Within r²SCAN+rVV10, NaLuBiI [P4/mmm] (remark: doubtful: the gap is so narrow that the bands may be inverted) is found to have an electron band mass of 0.05 mₑ.

Within revTPSS, Sc$_2$Cd$_3$SnO$_8$ [Cm] (+1% uniaxial strain along [001]) is found to have an electron band mass of 0.29 mₑ.

Within LDA, hexagonal InGaO3 [P63/mmc] (-4.5% biaxial strain in the (11-20) plane) is found to have an electron band mass of 0.22 mₑ.

Within LDA, pyrite-type MgTe2 [Pa-3] (+1.5% biaxial strain in the (111) plane) is found to have an electron band mass of 0.41 mₑ.

Within r²SCAN, CdHgZn$_3$S$_5$ [R3m] (-1.6% biaxial strain in the (0001) plane) is found to have an electron band mass of 0.16 mₑ.

LuTaO$_4$ (lutetium orthotantalate) [I$\bar{4}$m2] was studied in PBE (remark: doubtful), where its electron band mass equals 0.49 mₑ.

A nanosheet of BiSbSeTe$_2$ (+2% biaxial strain in its plane) was studied in rSCAN, where its electron band mass equals 0.11 mₑ.

SnBi4Te7 [P-3m1] (+3.6% biaxial strain in the (0001) plane, other dimensions held) was studied in vdW-DF-C09 (remark: doubtful: the gap is so narrow that the bands may be inverted), where its electron band mass equals 0.12 mₑ.